First-principles data

At the transition-state theory on r2SCAN+rVV10 level, the etch step (*Si)3Si• + C2F6(g) → (*Si)3SiF + CF3(CF2)(g) (the dangling bond taking F from C2F6) on Si(111) with one F on each top Si atom (1.15 nm² surface cell) (remark: this method missed its lab check on barriers; semilocal DFT tends to lower or remove radicals' barriers) shows a lg(r/s⁻¹) per free surface site at 25 °C, starting from the gas at a pressure of 1 Torr of -10.7, a lg(r/s⁻¹) per free surface site at 250 °C, starting from the gas at a pressure of 1 Torr of -5.0, a lg(r/s⁻¹) per free surface site at 600 °C, starting from the gas at a pressure of 1 Torr of -1.7, a log10 of the rate coefficient in s⁻¹ for crossing the activation barrier from the adsorbed state, 25 °C of -3.4, a log10 of the rate coefficient in s⁻¹ for crossing the activation barrier from the adsorbed state, 250 °C of 3.7 and a log10 of the rate coefficient in s⁻¹ for crossing the activation barrier from the adsorbed state, 600 °C of 7.5.
According to transition-state theory on rev-vdW-DF2//r2SCAN+rVV10, the reaction O-Ti(NMe2)3* + H2O → O-Ti(NMe2)2(OH)* + HNMe2 (co-reactant's ligand exchange; following O-H* + Ti(NMe2)4 → O-Ti(NMe2)3* + HNMe2; the grafted Ti is bonded to one O of the surface) on hydroxylated anatase TiO2(001), with 4.7 terminal OH per nm² (1.28 nm² cell) (remark: r2SCAN+rVV10 missed its lab check on barriers; a barrierless path may exist; a higher saddle may lie on the way; a lower path may exist) has a log rate (base 10, s⁻¹ per free site) with the gas at 1 Torr as the initial state, at 100 °C of -0.2, a log rate (base 10, s⁻¹ per free site) with the gas at 1 Torr as the initial state, at 200 °C of 0.3, a log rate (base 10, s⁻¹ per free site) with the gas at 1 Torr as the initial state, at 300 °C of 0.6, a log rate (base 10, s⁻¹ per free site) with the gas at 1 Torr as the initial state, at 400 °C of 0.9, a lg(k/s⁻¹), adsorbed state → TS, at 100 °C of 2.7 and a lg(k/s⁻¹), adsorbed state → TS, at 200 °C of 4.8.
According to transition-state theory on r2SCAN+rVV10, the reaction N-H* + SiCl4 → N-SiCl3* + HCl (first ligand exchange) on β-Si3N4(0001) with 6.0 NH2 and 6.0 NH per nm² (1.50 nm² cell) (remark: this method missed its lab check on barriers; a lower path may exist) has a log rate (base 10, s⁻¹ per free site) with the gas at 1 Torr as the initial state, at 100 °C of 2.9, a log rate (base 10, s⁻¹ per free site) with the gas at 1 Torr as the initial state, at 200 °C of 2.3, a log rate (base 10, s⁻¹ per free site) with the gas at 1 Torr as the initial state, at 300 °C of 2.0, a log rate (base 10, s⁻¹ per free site) with the gas at 1 Torr as the initial state, at 400 °C of 1.8, a lg(k/s⁻¹), adsorbed state → TS, at 100 °C of 10.3 and a lg(k/s⁻¹), adsorbed state → TS, at 200 °C of 10.8.
At the transition-state theory on ωB97M-V//r2SCAN+rVV10 level, the reaction H2S(g) → SH* + H* (dissociative adsorption) at two atoms of one trimer (bare As and bare As) on clean (111)B surface of InAs with 2×2 reconstruction (1.92 nm² surface cell) (remark: r2SCAN+rVV10 missed its lab check on barriers) shows a log rate (base 10, s⁻¹ per free site) with the gas at 1 Torr as the initial state, at 400 °C of -10.6, a log rate (base 10, s⁻¹ per free site) with the gas at 1 Torr as the initial state, at 550 °C of -8.1, a log rate (base 10, s⁻¹ per free site) with the gas at 1 Torr as the initial state, at 700 °C of -6.4, a lg(k/s⁻¹), adsorbed state → TS, at 400 °C of -3.2 and a lg(k/s⁻¹), adsorbed state → TS, at 550 °C of -0.5.
At the transition-state theory on ωB97M-V//r2SCAN+rVV10 with a CCSD(T) cluster correction level, the ligand transfer F* + Al(CH3)3 → CH3* + AlF(CH3)2, which hands CH3 to a top Si atom (originally bonded to 3 O and 1 F) on amorphous SiO2 with 4.1 F per nm² (1.45 nm² cell) (remark: r2SCAN+rVV10 missed its lab check on barriers; one patch of a glass that a learned potential made) shows a lg(r/s⁻¹) per free surface site at 150 °C, starting from the gas at a pressure of 1 Torr of -6.4, a lg(r/s⁻¹) per free surface site at 250 °C, starting from the gas at a pressure of 1 Torr of -5.4, a lg(r/s⁻¹) per free surface site at 350 °C, starting from the gas at a pressure of 1 Torr of -4.6, a log10 of the rate coefficient in s⁻¹ for crossing the activation barrier from the adsorbed state, 150 °C of -1.4, a log10 of the rate coefficient in s⁻¹ for crossing the activation barrier from the adsorbed state, 250 °C of 0.9 and a log10 of the rate coefficient in s⁻¹ for crossing the activation barrier from the adsorbed state, 350 °C of 2.4.
At the transition-state theory on HSE06-D3(BJ)//r2SCAN+rVV10 level, the ligand transfer F* + SiCl3(CH3) → Cl* + SiFCl2(CH3), which hands Cl to a top Hf atom (originally bonded to 5 F and 3 O) on F-terminated m-HfO2(-111) (18.3 F nm⁻²) (1.31 nm² surface cell) (remark: r2SCAN+rVV10 missed its lab check on barriers; the products lie above the transition state; the starting site has a lower form; the surface is metastable, as it has a lower form) shows a lg(r/s⁻¹) per free surface site at 150 °C, starting from the gas at a pressure of 1 Torr of -7.1, a lg(r/s⁻¹) per free surface site at 250 °C, starting from the gas at a pressure of 1 Torr of -5.7, a lg(r/s⁻¹) per free surface site at 350 °C, starting from the gas at a pressure of 1 Torr of -4.8, a log10 of the rate coefficient in s⁻¹ for crossing the activation barrier from the adsorbed state, 150 °C of -2.1, a log10 of the rate coefficient in s⁻¹ for crossing the activation barrier from the adsorbed state, 250 °C of 0.4 and a log10 of the rate coefficient in s⁻¹ for crossing the activation barrier from the adsorbed state, 350 °C of 2.1.
According to transition-state theory on HSE06-D3(BJ)//r2SCAN+rVV10, the reaction GeH4(g) → GeH3* + H* (dissociative adsorption; GeH3 goes to the Ge rest atom and H to the Ge adatom) at an adatom and the nearest rest atom (bare Ge and bare Ge) on clean Ge(111)-(2×2) with adatoms (1.66 nm² surface cell) (remark: r2SCAN+rVV10 missed its lab check on barriers) has a log rate (base 10, s⁻¹ per free site) with the gas at 1 Torr as the initial state, at 300 °C of -1.6, a log rate (base 10, s⁻¹ per free site) with the gas at 1 Torr as the initial state, at 400 °C of -1.0, a log rate (base 10, s⁻¹ per free site) with the gas at 1 Torr as the initial state, at 500 °C of -0.5, a lg(k/s⁻¹), adsorbed state → TS, at 300 °C of 3.9, a lg(k/s⁻¹), adsorbed state → TS, at 400 °C of 4.9 and a lg(k/s⁻¹), adsorbed state → TS, at 500 °C of 5.6.
At the transition-state theory on HSE06-D3(BJ)//r2SCAN+rVV10 level, the reaction O-Zr(C5H5)(NMe2)2* + O3 → O-Zr(NMe2)2(C5H5O3)* (oxidant's insertion; following O-H* + ZrCp(NMe2)3 → O-Zr(C5H5)(NMe2)2* + HNMe2; the grafted Zr is bonded to two O of the surface) on hydroxylated monoclinic ZrO2(-111) with 4.5×10¹⁴ cm⁻² bridging OH groups (1.33 nm² surface cell) (remark: not checked against measurements; a higher saddle may lie on the way; one determinant describes ozone poorly) shows a log rate (base 10, s⁻¹ per free site) with the gas at 1 Torr as the initial state, at 200 °C of -2.6, a log rate (base 10, s⁻¹ per free site) with the gas at 1 Torr as the initial state, at 300 °C of -1.8 and a log rate (base 10, s⁻¹ per free site) with the gas at 1 Torr as the initial state, at 400 °C of -1.2.